Calculated properties

HSE06+D3 predicts that Li$_2$GaAlTe$_2$Se$_2$ [Pc] has a calculated electronic band gap of 2.85 eV.

r2SCAN gives the neutral point defect V$_\text{Se}$ in BiOSe [I4/mmm] (Se-rich) an E$_{form}$ of 0.37 eV.

r2SCAN predicts that the (001) surface of GeS$_2$ [I4$_1$/a] has a surface energy of 0.15 J/m2.

r2SCAN+rVV10 gives LiGeSi$_2$As$_3$ [P6$_3$/m] a cell volume per atom of 24.5 Å3/atom.

r2SCAN predicts that Y2HfO5 [Cmcm] has a net spin moment of 0.00 μ_B/atom.

HSE06+D3 gives TlPbCdIn$_5$(OH)$_{16}$F$_8$ [P$\bar{1}$] a cell volume per atom of 10.6 Å3/atom.

r2SCAN predicts that NbIr5Sn2 [Cmmm] (no spin) has a ρ of 14.19 g/cm^3, an atomisation energy per atom of 6.31 eV per atom and an electronic DOS g(E$_F$) of 0.623 per eV per atom.

r2SCAN gives Y16CdSi11 [P-4] a cell volume per atom of 24.6 Å3/atom.